Relaxed structures from a DFT study of these cases:
- a Si dangling bond (backed by two C and one N) with As in place of the Si near the interface of nitrided SiO2 on 4H-SiC(11-20)
- a Si dangling bond (backed by two C and one N) near the interface of nitrided SiO2 on 4H-SiC(11-20)

They can include metastable forms and reference structures, such as a clean host or a free molecule. Learned potentials proposed many of the starting structures, and made any amorphous part.

A periodic cell (AsC68H3N12O60Si106, charge +2), relaxed in HSE06:
250
Lattice="10.6618 0 0 0 10.0772 0 0.2082 1.0451 27.3764" pbc="T T T"
Si 2.646 0.109 0.603
C 2.76 2.106 0.553
Si 8.019 0.404 0.722
As 0.979 2.859 0.668
Si 9.902 5.4 0.683
Si 6.207 7.819 0.717
C 6.307 9.694 0.708
Si 6.27 2.864 0.789
Si 4.601 5.299 0.788
Si 0.94 7.825 0.767
N 7.847 2.157 0.93
N 6.211 4.608 0.915
N 0.875 4.66 0.868
N 4.634 7.039 0.93
N 10.014 7.128 0.917
N 1.009 9.594 0.862
C 0.017 2.105 2.137
C 8.931 4.671 2.137
C 3.624 9.662 2.14
Si 0.072 0.19 2.181
Si 5.385 0.259 2.205
C 5.346 2.145 2.245
Si 8.865 2.794 2.198
C 3.59 4.651 2.233
Si 1.85 5.301 2.244
Si 7.157 5.294 2.214
C 1.881 7.162 2.228
C 7.208 7.175 2.165
Si 3.66 7.752 2.222
Si 8.979 7.797 2.196
C 8.96 9.7 2.161
Si 3.612 2.778 2.261
Si 2.725 0.215 3.72
Si 8.068 0.245 3.743
C 2.695 2.118 3.73
C 0.933 4.653 3.747
Si 9.813 5.294 3.741
Si 6.304 7.803 3.743
C 0.942 9.692 3.748
C 6.288 9.696 3.733
C 8.061 2.151 3.761
Si 0.955 2.785 3.779
Si 6.269 2.777 3.781
C 6.287 4.665 3.769
Si 4.507 5.29 3.784
C 4.522 7.183 3.778
C 9.834 7.189 3.757
Si 0.958 7.794 3.767
Si 0.055 0.235 5.292
Si 5.396 0.241 5.28
C 0.04 2.133 5.266
C 5.381 2.137 5.29
Si 3.611 2.762 5.303
Si 8.928 2.773 5.306
C 3.603 4.646 5.292
C 8.939 4.657 5.277
Si 1.835 5.291 5.306
Si 7.165 5.293 5.305
C 1.845 7.179 5.291
C 7.178 7.183 5.279
Si 3.624 7.804 5.303
Si 8.95 7.804 5.298
C 3.614 9.692 5.266
C 8.944 9.694 5.279
C 2.712 2.137 6.818
C 8.045 2.141 6.829
Si 0.947 2.771 6.833
Si 6.27 2.769 6.836
C 0.939 4.651 6.818
C 6.273 4.655 6.826
Si 4.5 5.288 6.841
Si 9.826 5.29 6.829
C 4.506 7.18 6.83
C 9.837 7.18 6.821
Si 0.949 7.803 6.831
Si 6.282 7.805 6.822
C 0.947 9.692 6.825
C 6.276 9.693 6.811
Si 2.721 10.32 6.822
Si 8.053 10.323 6.826
C 5.376 2.141 8.349
C 10.707 2.136 8.347
C 1.84 7.179 8.349
C 7.172 7.181 8.343
Si 3.605 2.767 8.377
Si 8.931 2.766 8.376
C 3.603 4.652 8.357
C 8.936 4.653 8.354
Si 1.831 5.289 8.37
Si 7.163 5.291 8.368
Si 3.615 7.805 8.371
Si 8.946 7.803 8.362
C 3.609 9.694 8.354
C 8.942 9.692 8.354
Si 5.386 10.325 8.353
Si 10.716 10.32 8.375
C 2.707 2.139 9.904
C 8.039 2.14 9.902
Si 0.932 2.762 9.906
Si 6.263 2.769 9.894
C 0.934 4.647 9.885
C 6.27 4.657 9.889
Si 4.499 5.29 9.902
Si 9.819 5.283 9.905
C 4.51 7.183 9.897
C 9.839 7.176 9.881
Si 0.953 7.801 9.891
Si 6.286 7.807 9.885
C 0.945 9.69 9.914
C 6.277 9.694 9.873
Si 2.72 10.321 9.909
Si 8.054 10.323 9.901
C 10.698 2.132 11.426
C 5.376 2.152 11.41
C 8.919 4.645 11.436
C 3.613 4.66 11.421
Si 1.83 5.275 11.429
Si 7.148 5.293 11.438
C 1.849 7.179 11.401
C 7.177 7.187 11.402
Si 3.63 7.804 11.448
Si 8.963 7.805 11.422
C 3.61 9.701 11.444
C 8.938 9.697 11.43
Si 5.397 10.328 11.412
Si 3.589 2.769 11.46
Si 8.914 2.752 11.463
Si 10.714 10.312 11.475
C 9.888 7.175 12.94
C 6.292 9.697 12.941
C 2.661 2.149 13.025
C 8.014 2.131 13.027
Si 0.885 2.725 13.004
Si 6.246 2.776 12.973
C 0.925 4.628 12.958
C 6.261 4.665 13.001
Si 4.478 5.297 12.992
Si 9.839 5.29 12.955
C 4.552 7.178 13.001
Si 0.993 7.795 12.962
Si 6.319 7.802 12.966
Si 2.703 10.342 12.997
Si 8.07 10.303 13.006
C 0.948 9.683 13.064
N 5.215 2.144 14.233
N 2.014 7.109 14.211
N 7.326 7.14 14.249
N 10.566 2.006 14.3
N 3.481 4.628 14.287
N 9.011 9.581 14.328
Si 1.876 5.379 14.397
Si 8.934 7.821 14.422
Si 5.345 10.46 14.366
Si 8.989 2.773 14.528
Si 3.64 2.878 14.466
C 8.995 4.674 14.532
Si 7.239 5.386 14.457
Si 3.584 7.828 14.471
C 3.646 9.693 14.466
Si 10.596 10.334 14.56
H 3.138 10.048 15.373
O 6.343 10.123 15.574
O 0.911 5.163 15.703
O 9.643 7.116 15.723
H 8.41 2.273 15.791
O 6.451 4.939 15.787
Si 9.977 5.51 15.908
O 4.166 7.323 15.892
O 3.146 2.529 15.986
O 0.442 9.905 16.067
O 4.153 4.68 17.102
Si 5.731 5.053 17.215
Si 6.377 10.016 17.16
Si 3.335 3.324 17.409
O 9.544 5.074 17.398
Si 4.623 7.595 17.418
O 5.11 9.123 17.598
O 7.743 9.324 17.596
O 5.829 6.569 17.743
Si 0.528 9.969 17.708
O 6.4 1.413 17.762
O 0.404 1.44 18.11
O 1.901 3.573 18.074
O 6.406 4.002 18.226
O 1.939 9.414 18.266
O 4.222 2.513 18.499
O 3.417 7.327 18.452
O 10.061 9.154 18.545
Si 5.83 2.572 18.7
Si 0.937 2.66 18.998
Si 9.869 5.018 18.98
Si 8.516 9.284 19.005
O 0.437 6.019 19.328
Si 2.735 8.491 19.336
O 10.305 3.527 19.415
O 7.903 8.025 19.806
O 8.615 5.489 19.896
O 8.257 10.589 19.938
O 3.934 9.294 20.06
O 6.31 2.34 20.208
O 1.787 2.165 20.278
O 1.788 7.887 20.503
Si 0.666 6.765 20.747
Si 8.44 6.856 20.762
Si 7.199 1.211 20.947
O 9.907 7.369 21.247
O 6.132 10.163 21.447
Si 4.555 9.78 21.459
Si 2.341 1.83 21.735
O 3.724 1.029 21.83
O 1.049 5.697 21.916
O 7.473 6.618 22.03
O 8.047 1.96 22.116
O 1.17 0.985 22.487
O 4.313 8.599 22.542
O 2.651 3.158 22.624
O 9.68 4.113 22.665
Si 8.32 3.27 23.027
O 7 4.214 22.951
Si 0.186 5.145 23.165
Si 6.846 5.793 23.278
O 5.316 6.311 23.56
Si 4.95 7.885 23.826
O 10.205 6.354 24.002
O 6.398 8.536 24.079
Si 1.026 10.847 24.073
Si 2.313 3.38 24.177
O 1.196 4.522 24.266
O 1.902 9.586 24.538
O 10.147 10.717 24.471
O 8.573 2.775 24.562
O 7.694 5.981 24.666
O 1.665 2.054 24.842
O 3.598 3.748 25.089
Si 9.099 6.646 25.106
O 4.012 8.209 25.132
O 8.896 8.244 25.088
O 7.573 10.51 25.078
Si 8.899 1.337 25.195
Si 7.44 8.92 25.212
Si 2.853 9.148 25.752
Si 4.088 4.021 26.577
O 9.54 6.098 26.588
O 6.913 8.386 26.645
O 3.398 10.46 26.63
O 9.186 1.371 26.791
O 5.607 3.478 26.838
O 1.897 8.355 26.804
O 4.108 5.625 26.87
H 5.981 11.077 27.188
